Q: What does DFT-LDA give for Cu3Au-type Au3Pd (remark: doubtful: it includes the strain energy of another functional's geometry)?
A: The relative energy vs. the Pmm2 polymorph is -29.96 meV per atom.

Q: What does WC give for orthorhombic PtIrW2 in Pmmm (remark: doubtful: it includes the strain energy of another functional's geometry)?
A: The relative energy vs. the Pmm2 polymorph is 40.54 meV per atom.

Q: What does LDA (VWN) give for WMoPt2 in I4/mmm (remark: doubtful: it includes the strain energy of another functional's geometry)?
A: The relative energy vs. the Pmm2 polymorph is 64.80 meV per atom.